With DFT-PBE, we obtain for Pt4Zn3Si3 (P2/m) a calculated density of 11.00 g cm⁻³, a mean nearest-neighbour distance of 2.468 Å, a length of lattice vector a of 5.294 Å, a cell length b of 4.071 Å, a c-axis length of 7.428 Å and a ∠(a, c) of the conventional cell of 90.16 °.
When PtCu3 (Pm-3m) is measured, a = 3.682 Å (ordered Cu3Au type). With DFT-PBE, we obtain for PtCu3 (Pm-3m) a calculated density of 12.35 g cm⁻³, a mean nearest-neighbour distance of 2.637 Å, a length of lattice vector a of 3.730 Å and an average Pt-site bond length (12 nearest neighbors) of 2.637 Å.
With DFT-PBEsol, we obtain for Mn2Fe2N (Cmmm) a calculated density of 8.001 g cm⁻³, a mean nearest-neighbour distance of 1.874 Å, a length of lattice vector a of 5.621 Å, a cell length b of 6.404 Å, a c-axis length of 2.717 Å and a mean first-shell distance at the Fe site of 1.837 Å.
When TiZn3 (Pm-3m) is measured, a = 3.94 Å (cubic). With DFT-PBEsol, we obtain for Cu3Au-type TiZn3 a calculated density of 7.048 g cm⁻³, a mean nearest-neighbour distance of 2.729 Å, a length of lattice vector a of 3.860 Å and an average Ti-site bond length (12 nearest neighbors) of 2.729 Å.
Calculations on TaNb5C5 (Cm) with DFT-PBE yield a calculated density of 8.711 g cm⁻³, a mean nearest-neighbour distance of 2.150 Å, a length of lattice vector a of 5.491 Å, a cell length b of 9.501 Å, a c-axis length of 5.477 Å and a ∠(a, c) of the conventional cell of 109.7 °.
Calculations on zinc-blende iron mononitride (F-43m) (+1.6% [110] uniaxial strain) with DFT-PBEsol yield a calculated density of 6.349 g cm⁻³, a mean nearest-neighbour distance of 1.807 Å, a minimum first-shell distance around Fe of 1.807 Å, a first-shell Fe bond distance (max.) of 1.814 Å and a ⟨ε⊥⟩ of -0.582 %.
As measured, unstrained Cu2O (Pn-3m) has a density of 6.14 g/cm³ (298 K). Calculations on Cu2O (Pn-3m) (+2.4% biaxial strain in the (110) plane) with DFT-PBEsol yield a calculated density of 6.259 g cm⁻³, a mean nearest-neighbour distance of 1.836 Å, a minimum first-shell distance around O of 1.835 Å, a first-shell O bond distance (max.) of 1.839 Å and an out-of-plane strain normal to (110) of -4.470 %.
Calculations on SrCaPb2O6 (P4/mmm) with DFT-PBE yield a calculated density of 6.819 g cm⁻³, a mean nearest-neighbour distance of 2.309 Å, a length of lattice vector a of 6.035 Å, a c-axis length of 4.266 Å and an average Pb-site bond length (6 nearest neighbors) of 2.134 Å.
With DFT-PBEsol, we obtain for VMn2 (P6_3/mmc) a calculated density of 7.815 g cm⁻³, a mean nearest-neighbour distance of 2.378 Å, a length of lattice vector a of 4.595 Å, a c-axis length of 7.476 Å and an average V-site bond length (16 nearest neighbors) of 2.716 Å.
Calculations on SrBi3 (Pm-3m) with DFT-PBEsol (remark: doubtful) yield a calculated density of 9.566 g cm⁻³.
Calculations on SnSSe (P6_3mc) with PBE+D3(BJ) yield a calculated density of 5.575 g cm⁻³, a mean nearest-neighbour distance of 2.704 Å, a length of lattice vector a of 3.711 Å, a c-axis length of 11.48 Å and an average Sn-site bond length (6 nearest neighbors) of 2.718 Å.
With DFT-PBE, we obtain for ZrSiGe2 (P3m1) a calculated density of 4.317 g cm⁻³, a mean nearest-neighbour distance of 2.491 Å, a length of lattice vector a of 4.035 Å, a c-axis length of 7.217 Å and an average Zr-site bond length (4 nearest neighbors) of 2.664 Å.
Calculations on AgCuAu2 (P4/mmm) with DFT-PBE yield a calculated density of 14.30 g cm⁻³, a mean nearest-neighbour distance of 2.759 Å, a length of lattice vector a of 2.936 Å, a c-axis length of 7.613 Å and an average Au-site bond length (13 nearest neighbors) of 2.904 Å.
With PBE+D3(BJ), we obtain for W3TaS2Se6 (P3m1) a calculated density of 8.994 g cm⁻³, a mean nearest-neighbour distance of 2.507 Å, a length of lattice vector a of 3.282 Å, a c-axis length of 25.14 Å and an average Ta-site bond length (6 nearest neighbors) of 2.566 Å.
Measurements on MgSe (phase not stated) find a density of 4.21 g/cm³. Calculations on NiAs-type magnesium selenide with DFT (r2SCAN) yield a calculated density of 4.192 g cm⁻³, a mean nearest-neighbour distance of 2.735 Å, a length of lattice vector a of 3.841 Å, a c-axis length of 6.404 Å and a shortest Mg nearest-neighbor distance of 2.735 Å.
With DFT-PBEsol, we obtain for Sc3Hf2N3O4 (Immm) a calculated density of 6.479 g cm⁻³, a mean nearest-neighbour distance of 2.032 Å, a length of lattice vector a of 3.788 Å, a cell length b of 4.191 Å, a c-axis length of 19.30 Å and an average Hf-site bond length (6 nearest neighbors) of 2.064 Å.
In experiments on GaSe (hexagonal, P63/mmc), the density is 5.03 g/cm³. With r2SCAN+D3(BJ), we obtain for GaSe (gallium(II) selenide) (C2/m) a calculated density of 4.914 g cm⁻³, a mean nearest-neighbour distance of 2.451 Å, a length of lattice vector a of 10.10 Å, a cell length b of 3.776 Å, a c-axis length of 5.484 Å and a ∠(a, c) of the conventional cell of 105.9 °.
When MnS (alabandite, Fm-3m) is measured, the density is 4.0546 g/cm³ (X-ray). With DFT-PBEsol, we obtain for MnS (manganese monosulfide) (P6_3/mmc) (remark: not the ground state) a calculated density of 5.829 g cm⁻³, a mean nearest-neighbour distance of 2.319 Å, a length of lattice vector a of 3.170 Å, a c-axis length of 5.696 Å and an average Mn-site bond length (8 nearest neighbors) of 2.451 Å.
With DFT-PBEsol, we obtain for Lu2MoN2O2 (P-6m2) a calculated density of 9.324 g cm⁻³, a mean nearest-neighbour distance of 2.133 Å, a length of lattice vector a of 3.304 Å, a c-axis length of 9.529 Å and an average Lu-site bond length (6 nearest neighbors) of 2.326 Å.
Measurements on unstrained SrTiO3 (Pm-3m) find a density of 5.122 g/cm³ (293 K). Calculations on tausonite (strontium titanium oxide) (-0.75% (001) biaxial strain) with DFT-PBEsol yield a calculated density of 5.207 g cm⁻³, a mean nearest-neighbour distance of 2.098 Å, a minimum first-shell distance around Ti of 1.933 Å, a first-shell Ti bond distance (max.) of 1.957 Å and an out-of-plane strain normal to (001) of 0.457 %.
Calculations on L12 LaPb3 (Pm-3m) (+1% (001) biaxial strain) with DFT (r2SCAN) yield a calculated density of 10.36 g cm⁻³, a mean nearest-neighbour distance of 3.493 Å, a minimum first-shell distance around La of 3.493 Å, a first-shell La bond distance (max.) of 3.534 Å and an out-of-plane strain normal to (001) of -1.371 %.
Calculations on CdGePb2O4 (I4mm) with r2SCAN+rVV10 yield a calculated density of 7.893 g cm⁻³, a mean nearest-neighbour distance of 2.193 Å, a length of lattice vector a of 5.565 Å, a c-axis length of 27.04 Å and an average Ge-site bond length (4 nearest neighbors) of 2.111 Å.
In experiments on MgSiP2 (chalcopyrite, I-42d), the density is 2.3 g/cm³ (298 K, X-ray). Calculations on MgSiP2 (Pna21) with DFT-PBEsol yield a calculated density of 2.278 g cm⁻³, a mean nearest-neighbour distance of 2.311 Å, a length of lattice vector a of 6.548 Å, a cell length b of 8.051 Å, a c-axis length of 6.324 Å and an average P-site bond length (4 nearest neighbors) of 2.394 Å.
In experiments on unstrained CoSi2 (CaF2 type, Fm-3m), the density is 4.92 g/cm³. Calculations on fluorite-type cobalt disilicide (-2% (001) biaxial strain) with DFT (r2SCAN) yield a calculated density of 5.172 g cm⁻³, a mean nearest-neighbour distance of 2.291 Å, a minimum first-shell distance around Co of 2.291 Å, a first-shell Co bond distance (max.) of 2.291 Å and an out-of-plane strain normal to (001) of 2.617 %.